Simulation summary

tetragonal (P42/nmc) phase of ZrO₂ doped with K on 6.25% of cation sites, with 4.69% of the O sites vacant for charge compensation, zero pressure, one Zr₃₀K₂O₆₁ SQS by r2SCAN+rVV10 (remark: the tetragonal cell is distorted, and is tetragonal only on average; nearer to cubic than to tetragonal) → mean q_B(K) 0.82 e, mean q_B(Zr) 2.69 e, mean q_B(O) -1.35 e